Q: What does DFT-HSE06 give for Ba2SrZn2 (space group P-3m1)?
A: The second-order elastic constant C33 is 16.59 GPa, the second-order elastic constant C44 is 11.86 GPa, the polycrystalline Poisson's ratio ν (Hill average) is 0.244, the polycrystalline longitudinal elastic wave velocity vl is 2.497 km/s, the transverse acoustic velocity vT in polycrystalline form is 1.453 km/s and the Debye temperature from elastic wave velocities is 140.2 K.